First-principles data

Compound & Symmetry & Functional & Result \\
\hline
La2Ni4Ga3Sn & P-4m2 & r2SCAN & closest Ni–Ga contact distance 2.41 Å; closest Ni–Sn contact distance 2.55 Å; closest La–Ni contact distance 3.16 Å \\
Ca$_8$Mg$_2$Zn & #12 & r2SCAN & closest Ca–Zn contact distance 3.02 Å; closest Ca–Mg contact distance 3.34 Å \\
BiAlO3 & I4/mcm & r2SCAN & closest Al–O contact distance 1.90 Å; closest Bi–O contact distance 2.44 Å \\
LuRuH$_4$ & #40 & r2SCAN & closest Ru–H contact distance 1.66 Å; closest Lu–H contact distance 2.27 Å \\
ScRhB$_4$ & #65 & r2SCAN & d$_{NN}$(B–B) 1.69 Å; closest Rh–B contact distance 2.20 Å; closest Sc–B contact distance 2.53 Å \\
KHgCl$_3$ & #12 & r2SCAN+rVV10 & closest Hg–Cl contact distance 2.43 Å; closest K–Cl contact distance 3.07 Å \\
Sc$_2$ON & #166 & r2SCAN & closest Sc–N contact distance 2.20 Å; closest Sc–O contact distance 2.27 Å \\
Eu$_2$Cd$_2$As$_3$ & #12 & r2SCAN+rVV10 & d$_{NN}$(As–As) 2.56 Å; closest Cd–As contact distance 2.67 Å; closest Eu–As contact distance 3.04 Å \\
LiMgPb$_2$ & #123 & r2SCAN & closest Li–Pb contact distance 3.12 Å; closest Mg–Pb contact distance 3.18 Å \\
BaNpCl$_6$ & #148 & r2SCAN+rVV10 & closest Np–Cl contact distance 2.61 Å; closest Ba–Cl contact distance 3.08 Å \\
La$_6$Au$_2$In & #71 & r2SCAN & d$_{NN}$(Au–Au) 2.93 Å; closest La–Au contact distance 2.98 Å; closest La–In contact distance 3.37 Å \\
Cs4MnSe4 & Ccce & r2SCAN+rVV10 & closest Mn–Se contact distance 2.34 Å; closest Cs–Se contact distance 3.58 Å \\
CoNi$_2$Zn$_8$ & #71 & r2SCAN & closest Ni–Zn contact distance 2.48 Å; d$_{NN}$(Zn–Zn) 2.49 Å; closest Co–Zn contact distance 2.51 Å \\
Ti$_3$Zn$_2$Al$_4$ & #12 & r2SCAN & closest Zn–Al contact distance 2.44 Å; closest Ti–Zn contact distance 2.84 Å; closest Ti–Al contact distance 2.85 Å \\
RbAgMnBr$_6$ & #149 & r2SCAN+U+rVV10 & closest Mn–Br contact distance 2.64 Å; closest Ag–Br contact distance 2.67 Å; closest Rb–Br contact distance 3.37 Å \\
C13H12O6 & P21 & r2SCAN+rVV10 & closest H–O contact distance 0.98 Å; closest C–H contact distance 1.08 Å; closest C–O contact distance 1.21 Å; d$_{NN}$(C–C) 1.39 Å \\
Sr$_8$PdBi$_5$ & #82 & r2SCAN+rVV10 & closest Sr–Pd contact distance 3.22 Å; closest Sr–Bi contact distance 3.33 Å \\
C19H11NO2RuS & P-1 & r2SCAN+rVV10 & closest H–C contact distance 1.08 Å; closest C–O contact distance 1.15 Å; closest N–C contact distance 1.34 Å; d$_{NN}$(C–C) 1.38 Å; closest C–S contact distance 1.77 Å; closest Ru–C contact distance 1.85 Å \\
Nb$_2$Co$_2$In & #65 & r2SCAN & d$_{NN}$(Co–Co) 2.44 Å; closest Nb–Co contact distance 2.58 Å; closest Co–In contact distance 2.59 Å \\
LiAcP$_4$O$_{12}$ & #15 & r2SCAN & closest P–O contact distance 1.48 Å; closest Li–O contact distance 1.94 Å; closest Ac–O contact distance 2.51 Å \\
NbRuSn & #189 & r2SCAN & closest Ru–Sn contact distance 2.71 Å; closest Nb–Ru contact distance 2.84 Å \\
Cs2Pu3O6 & C2/m & r2SCAN & closest Pu–O contact distance 2.29 Å; closest Cs–O contact distance 3.14 Å \\
AgAsS2 & P21/c & r2SCAN+rVV10 & closest As–S contact distance 2.24 Å; closest Ag–S contact distance 2.37 Å \\
Y$_6$In$_3$O & #36 & r2SCAN & closest Y–O contact distance 2.18 Å; d$_{NN}$(In–In) 2.91 Å; closest Y–In contact distance 3.15 Å \\